DFT results

Calculations on sphalerite-structure AlN:Sc (33.3 at.% of cations) (stress-free, one quasi-random Al32Sc16N48 cell) with r²SCAN+rVV10 (remark: not checked against measurements) yield a ΔE relative to wurtzite of 43.9 meV per formula unit.

With DFT (PBEsol), we obtain for GaN, layered hexagonal, buckling suppressed by constraint, cation-site dopants Mg (16.7%) and Si (16.7%) (stress-free, one quasi-random Ga32Mg8Si8N48 cell) (remark: not checked against measurements) a ΔE relative to wurtzite of 394.3 meV per formula unit.

With DFT (PBEsol), we obtain for sphalerite-structure AlN:Cr (50 at.% of cations) (stress-free, one quasi-random Al24Cr24N48 cell) (remark: not checked against measurements; an electronic state is unsure; a structure has almost no gap, so the k-mesh may be too coarse; sensitive to the k-mesh or electronic state) a ΔE relative to wurtzite of -81.1 meV per formula unit.

With r²SCAN+rVV10, we obtain for sphalerite-structure Al0.75Sc0.25N:La (12.5 at.% of cations) (stress-free, one quasi-random Al30Sc12La6N48 cell) (remark: not checked against measurements) a ΔE relative to wurtzite of 88.5 meV per formula unit.

Calculations on zinc-blende Al0.75Sc0.25N co-doped with 2.08% Zn on the cation sublattice and 2.08% O on the anion sublattice (stress-free, one quasi-random Al35Sc12ZnN47O cell) with HSE06 on r²SCAN+rVV10 geometries (remark: not checked against measurements) yield a ΔE relative to wurtzite of 103.3 meV per formula unit.

Calculations on zinc blende AlN with B on 8.33% of the cation sites (stress-free, one quasi-random Al44B4N48 cell) with DFT (PBEsol) (remark: not checked against measurements) yield a ΔE relative to wurtzite of 33.7 meV per formula unit.

Calculations on zinc blende GaN with Zn on 2.08% of the cation sites and O on 2.08% of the anion sites (stress-free, one quasi-random Ga47ZnN47O cell) with r2SCAN meta-GGA (remark: not checked against measurements) yield a ΔE relative to wurtzite of 14.2 meV per formula unit.

Calculations on zinc-blende-type AlN alloyed with Ca and Ti at cation fractions of 25% and 25%, respectively (stress-free, one quasi-random Al24Ca12Ti12N48 cell) with DFT (PBEsol) (remark: not checked against measurements) yield a ΔE relative to wurtzite of 144.1 meV per formula unit.

Calculations on sphalerite-structure ZnO:Cd (16.7 at.% of cations) (stress-free, one quasi-random Zn40Cd8O48 cell) with r²SCAN+rVV10 (remark: not checked against measurements) yield a ΔE relative to wurtzite of 18.3 meV per formula unit.

With DFT-LDA, we obtain for zinc blende AlN with Ca on 33.3% of the cation sites and V on 16.7% of the cation sites (stress-free, one quasi-random Al24Ca16V8N48 cell) (remark: not checked against measurements) a ΔE relative to wurtzite of 30.6 meV per formula unit.

With r2SCAN meta-GGA, we obtain for rock salt Ga0.75Sc0.25N with compensating vacancies on 4.17% of the cation sites and compensating vacancies on 4.17% of the N sites (stress-free, one quasi-random Ga34Sc12N46 cell) (remark: the same calculation in r2SCAN+rVV10 missed its lab check) a ΔE relative to wurtzite of 395.7 meV per formula unit.

Calculations on zinc blende AlN with B on 16.7% of the cation sites (stress-free, one quasi-random Al40B8N48 cell) with r2SCAN meta-GGA (remark: not checked against measurements) yield a ΔE relative to wurtzite of 67.7 meV per formula unit.

With r2SCAN meta-GGA, we obtain for zinc-blende-type AlN alloyed with Ca and Ti at cation fractions of 16.7% and 16.7%, respectively (stress-free, one quasi-random Al32Ca8Ti8N48 cell) (remark: not checked against measurements) a ΔE relative to wurtzite of 77.5 meV per formula unit.

With HSE06 on r²SCAN+rVV10 geometries, we obtain for AlN, layered hexagonal, buckling suppressed by constraint, cation-site dopants Mg (12.5%) and Zr (12.5%) (stress-free, one quasi-random Al36Mg6Zr6N48 cell) (remark: not checked against measurements) a ΔE relative to wurtzite of 113.4 meV per formula unit.

With DFT-LDA, we obtain for sphalerite-structure ZnO:Cd (33.3 at.% of cations) (stress-free, one quasi-random Zn32Cd16O48 cell) (remark: not checked against measurements) a ΔE relative to wurtzite of 12.0 meV per formula unit.

With HSE06 on r²SCAN+rVV10 geometries, we obtain for Ge-doped rocksalt GaN with Ge on 6.25% of cation sites and charge-compensating cation vacancies on 2.08% (stress-free, one quasi-random Ga44Ge3N48 cell) (remark: the same calculation in r2SCAN+rVV10 missed its lab check) a ΔE relative to wurtzite of 887.6 meV per formula unit.

Calculations on rock salt Al0.67Sc0.33N with Be on 8.33% of the cation sites and O on 8.33% of the anion sites (stress-free, one quasi-random Al28Sc16Be4N44O4 cell) with r²SCAN+rVV10 (remark: this method missed its lab check) yield a ΔE relative to wurtzite of 108.9 meV per formula unit.

Calculations on sphalerite-structure GaN:Yb (25 at.% of cations) (stress-free, one quasi-random Ga36Yb12N48 cell) with HSE06 on r²SCAN+rVV10 geometries (remark: not checked against measurements) yield a ΔE relative to wurtzite of 75.1 meV per formula unit.

Calculations on Ge-doped rocksalt GaN with Ge on 12.5% of cation sites and charge-compensating cation vacancies on 4.17% (stress-free, one quasi-random Ga40Ge6N48 cell) with r2SCAN meta-GGA (remark: the same calculation in r2SCAN+rVV10 missed its lab check) yield a ΔE relative to wurtzite of 824.4 meV per formula unit.

With DFT-LDA, we obtain for rock salt Al0.75Sc0.25N with Ga on 50% of the cation sites (stress-free, one quasi-random Ga24Sc12Al12N48 cell) (remark: the same calculation in r2SCAN+rVV10 missed its lab check) a ΔE relative to wurtzite of 327.7 meV per formula unit.

With DFT-LDA, we obtain for AlN, layered hexagonal, buckling suppressed by constraint, cation-site dopants Zn (16.7%) and Ti (16.7%) (stress-free, one quasi-random Al32Zn8Ti8N48 cell) (remark: not checked against measurements) a ΔE relative to wurtzite of 113.9 meV per formula unit.

Calculations on B1-phase AlN with Ca occupying 12.5% and Ti occupying 12.5% of cation sites (stress-free, one quasi-random Al36Ca6Ti6N48 cell) with r²SCAN+rVV10 (remark: this method missed its lab check) yield a ΔE relative to wurtzite of 247.1 meV per formula unit.

With r²SCAN+rVV10, we obtain for sphalerite-structure AlN:Ga (83.3 at.% of cations) (stress-free, one quasi-random Ga40Al8N48 cell) (remark: not checked against measurements) a ΔE relative to wurtzite of 16.2 meV per formula unit.

With HSE06 on r²SCAN+rVV10 geometries, we obtain for sphalerite-structure Ga0.75Sc0.25N:In (16.7 at.% of cations) (stress-free, one quasi-random Ga28Sc12In8N48 cell) (remark: not checked against measurements) a ΔE relative to wurtzite of 52.5 meV per formula unit.

With DFT-LDA, we obtain for rock salt AlN with Hf on 12.5% of the cation sites and compensating vacancies on 4.17% of the cation sites (stress-free, one quasi-random Al40Hf6N48 cell) (remark: the same calculation in r2SCAN+rVV10 missed its lab check) a ΔE relative to wurtzite of 107.9 meV per formula unit.

Calculations on sphalerite-structure Al0.83Sc0.17N:Ga (50 at.% of cations) (stress-free, one quasi-random Ga24Al16Sc8N48 cell) with r²SCAN+rVV10 (remark: not checked against measurements) yield a ΔE relative to wurtzite of 47.1 meV per formula unit.

Calculations on Zn/O co-doped Al0.75Sc0.25N (8.33% Zn on metal sites, 8.33% O on anion sites) constrained to the flat-layered hexagonal geometry (stress-free, one quasi-random Al32Sc12Zn4N44O4 cell) with r2SCAN meta-GGA (remark: not checked against measurements) yield a ΔE relative to wurtzite of 142.1 meV per formula unit.

Calculations on ZnO:Ca (33.3 cat%), layered hexagonal structure with the layers fixed flat (stress-free, one quasi-random Zn32Ca16O48 cell) with r2SCAN meta-GGA (remark: not checked against measurements) yield a ΔE relative to wurtzite of 60.2 meV per formula unit.

With HSE06 on r²SCAN+rVV10 geometries, we obtain for layered hexagonal (held flat) GaN with Mg on 6.25% of the cation sites and compensating vacancies on 2.08% of the N sites (stress-free, one quasi-random Ga45Mg3N47 cell) (remark: not checked against measurements) a ΔE relative to wurtzite of 424.9 meV per formula unit.

With r²SCAN+rVV10, we obtain for sphalerite-structure AlN:Ga (66.7 at.% of cations) (stress-free, one quasi-random Ga32Al16N48 cell) (remark: not checked against measurements) a ΔE relative to wurtzite of 19.9 meV per formula unit.

With HSE06 on r²SCAN+rVV10 geometries, we obtain for AlN:Ga (50 cat%), layered hexagonal structure with the layers fixed flat (stress-free, one quasi-random Al24Ga24N48 cell) (remark: not checked against measurements) a ΔE relative to wurtzite of 393.9 meV per formula unit.

With r²SCAN+rVV10, we obtain for sphalerite-structure Ga0.75Sc0.25N:Gd (8.33 at.% of cations) (stress-free, one quasi-random Ga32Sc12Gd4N48 cell) (remark: not checked against measurements) a ΔE relative to wurtzite of 67.8 meV per formula unit.